DFT results

Q: What does BEEF-vdW on rev-vdW-DF2 geometries give for an ordered monolayer of the alkyne C10H18 (Si-H* + R-C≡CH → Si-CH=CHR*, R = octyl) on H/Si(111) (1 ML, on-top sites) (3.13 molecules per nm², 2 per cell) (remark: not checked against measurements)?
A: The per-molecule reaction energy ΔE_r (from the uncoated surface and gaseous reactant, ΔE_r < 0 favorable) is -2.36 eV.

Q: What does r²SCAN+rVV10 give for polar orthorhombic (Pca21) ZrO2 with Ge on 6.25% of the cation sites and uncompensated vacancies on 1.56% of the O sites (stress-free, one quasi-random Zr30Ge2O63 cell, single domain, axis 1 the long one and 3 along the polarization as counted from fluorite)?
A: The clamped-ion e33 is 0.63 C/m², the piezoelectric tensor component e33, internal-displacement contribution is -2.44 C/m² and the clamped-ion elastic constant C33 is 418 GPa.

Q: What does r²SCAN+rVV10 give for a surface Ru atom (bonded to H and 9 Ru; level with the adsorbate-free surface's top heavy atom; one of 2 alike) beside reacted BuSH (split into C4H9S (on Ru) and H (on Ru)) on bare Ru(0001) (coverage 0.99 per nm²) (remark: other products may be lower)?
A: The d(Ru–H) is 1.91 Å, the shortest Ru–Ru bond length is 2.57 Å and the maximum bond distance r_max(Ru–Ru) is 2.73 Å.

Q: What does RPBE//rev-vdW-DF2 give for the reaction BCl* + H* → HCl* + B* on Rh(211) (remark: freeing the products takes more than this barrier; probably too high; only an estimate, as no saddle converged; a reactant or product has no intact minimum)?
A: The activation energy relative to the separately adsorbed reactants is 1.10 eV.